First-principles data

Crystal; Symmetry; Case; Method; Remark; E_form [eV]
tetragonal Y2ScAs2; P4/mbm; neutral missing Y atom, relative to the pure elements, supercell of 30 atoms; DFT (PBEsol); -; 2.5
trigonal W2MoSe2Te4; P3m1; neutral Te antisite on the Se site (site 1 of 2), relative to the pure elements, supercell of 36 atoms; DFT-LDA; doubtful: it includes the strain energy of another functional's geometry; 0.5